Computed values

[r2SCAN shifted to the HSE06 gap] monoclinic copper tin fluoride (Cu2SnF8) (C2/m, no. 12): refractive index at 589 nm normal to the ab plane = 1.52, refractive index along the b axis at 589 nm = 1.53, real part of the refractive index for E ∥ a at 589 nm = 1.55
[r2SCAN+rVV10 shifted to the HSE06 gap] monoclinic rubidium cerium bismuth sulfide (Rb3CeBi2S6) (C2/m, no. 12): refractive index at 589 nm normal to the ab plane = 2.23, refractive index along the b axis at 589 nm = 2.41, real part of the refractive index for E ∥ a at 589 nm = 2.41
[r2SCAN shifted to the HSE06 gap] ZrTa(PO4)3 (R3c): index of refraction at 589 nm for light polarized perpendicular to the c-axis = 1.72, RI at 589 nm (along c) = 1.71
[r2SCAN+rVV10 shifted to the HSE06 gap] triclinic PdC6N4H8Cl2 (P-1, no. 2): refractive index n at 26° from [100] (λ = 589 nm) = 1.59, refractive index (589 nm, 45° from c) = 1.94, refractive index at 589 nm for light polarized at 22° to b = 1.99
[r2SCAN+rVV10 shifted to the HSE06 gap] Al(OH)2Cl·2H2O (C2/c): refractive index along the b axis at 589 nm = 1.51, refractive index (589 nm, 7° from c) = 1.52, 589 nm index of refraction with vibration direction approximately normal to (100) = 1.55
[r2SCAN+U shifted to the HSE06 gap] orthorhombic strontium cobalt fluoride (Sr5Co2F16) (Ccce, no. 68): real part of the refractive index for E ∥ a at 589 nm = 1.51, refractive index along the b axis at 589 nm = 1.52, RI at 589 nm (along c) = 1.53
[r2SCAN+U shifted to the HSE06 gap] monoclinic francium manganese oxide (FrMn4O8) (C2/m, no. 12): refractive index n for 589 nm light polarised almost normal to the a–b plane = 1.85, refractive index along the b axis at 589 nm = 2.27, refractive index n at 3° from [100] (λ = 589 nm) = 2.47
[r2SCAN shifted to the HSE06 gap] Sr3CdTa2O9 (C2): refractive index (589 nm, 13° from c) = 2.02, refractive index n at 12° from [100] (λ = 589 nm) = 2.04, refractive index along the b axis at 589 nm = 2.04
[r2SCAN shifted to the HSE06 gap] monoclinic sodium palladium chromium selenide (Na3PdCr2Se6) (C2/m, no. 12): refractive index (589 nm, 48° from c) = 2.83, refractive index at 589 nm for light polarized at 46° to b = 3.50, refractive index n at 35° from [100] (λ = 589 nm) = 3.89
[r2SCAN+U+rVV10 shifted to the HSE06 gap] trigonal TlGe2VBr8 (P-3, no. 147): index of refraction at 589 nm for light polarized perpendicular to the c-axis = 2.46, RI at 589 nm (along c) = 2.36
[r2SCAN shifted to the HSE06 gap] tetragonal strontium copper fluoride (Sr2CuF6) (I4/mmm, no. 139): index of refraction at 589 nm for light polarized perpendicular to the c-axis = 1.58, RI at 589 nm (along c) = 1.52
[r2SCAN+U+rVV10 shifted to the HSE06 gap] orthorhombic Cr2O2ClF (Pmm2, no. 25): real part of the refractive index for E ∥ a at 589 nm = 2.09, refractive index along the b axis at 589 nm = 2.08, RI at 589 nm (along c) = 1.97
[r2SCAN+rVV10 shifted to the HSE06 gap] monoclinic Cs2NpCl4F2 (C2/m, no. 12): 589 nm index of refraction with vibration direction approximately normal to (100) = 1.60, refractive index along the b axis at 589 nm = 1.65, refractive index (589 nm, 5° from c) = 1.66
[r2SCAN+rVV10 shifted to the HSE06 gap] monoclinic cesium lithium calcium chloride (CsLiCaCl4) (P21/m, no. 11): refractive index along the b axis at 589 nm = 1.67, refractive index n at 18° from [100] (λ = 589 nm) = 1.68, refractive index (589 nm, 37° from c) = 1.70
[r2SCAN+rVV10 shifted to the HSE06 gap] rhombohedral potassium cerium bismuth sulfide (K4CeBi3S8) (R-3m, no. 166): index of refraction at 589 nm for light polarized perpendicular to the c-axis = 2.50, RI at 589 nm (along c) = 2.29
[r2SCAN+U shifted to the HSE06 gap] Ca4Mn3O3(BO3)3(CO3) (P63): index of refraction at 589 nm for light polarized perpendicular to the c-axis = 1.86, RI at 589 nm (along c) = 1.90 [expt.: refractive index = 1.81 (gaudefroyite, at 589 nm, in the basal plane), refractive index = 2.02 (gaudefroyite, at 589 nm, along c)]
[r2SCAN+rVV10 shifted to the HSE06 gap] HgNpSnCl6 (P312): index of refraction at 589 nm for light polarized perpendicular to the c-axis = 1.91, RI at 589 nm (along c) = 1.72
[r2SCAN+rVV10 shifted to the HSE06 gap] monoclinic Nd(NO3)(SO4)·3H2O (P21/m, no. 11): refractive index n at 25° from [100] (λ = 589 nm) = 1.55, refractive index along the b axis at 589 nm = 1.67, refractive index (589 nm, 22° from c) = 1.69
[r2SCAN+rVV10 shifted to the HSE06 gap] CsSrGaS3 (Cmcm): real part of the refractive index for E ∥ a at 589 nm = 2.12, refractive index along the b axis at 589 nm = 2.06, RI at 589 nm (along c) = 2.11
[r2SCAN+rVV10 shifted to the HSE06 gap] C2H15MgNO11S (P-1): refractive index at 589 nm for light polarized at 34° to b = 1.50, refractive index (589 nm, 46° from c) = 1.53, refractive index n at 29° from [100] (λ = 589 nm) = 1.57
[r2SCAN+U+rVV10 shifted to the HSE06 gap] monoclinic rubidium lead chromium bromide (Rb3PbCr2Br9) (Cm, no. 8): refractive index (589 nm, 28° from c) = 2.26, refractive index n at 28° from [100] (λ = 589 nm) = 2.49, refractive index along the b axis at 589 nm = 2.55
[r2SCAN+U+rVV10 shifted to the HSE06 gap] C4H6K2MoO11 (P21): refractive index along the b axis at 589 nm = 1.67, refractive index (589 nm, 21° from c) = 1.69, refractive index n at 26° from [100] (λ = 589 nm) = 1.73
[r2SCAN+rVV10 shifted to the HSE06 gap] rhombohedral cesium plutonium bromide (CsPuBr6) (R-3m, no. 166): index of refraction at 589 nm for light polarized perpendicular to the c-axis = 2.27, RI at 589 nm (along c) = 2.71
[r2SCAN+rVV10 shifted to the HSE06 gap] monoclinic C8H8Br2N2O3 (Cc, no. 9): refractive index (589 nm, 33° from c) = 1.71, refractive index n at 30° from [100] (λ = 589 nm) = 1.75, refractive index along the b axis at 589 nm = 1.81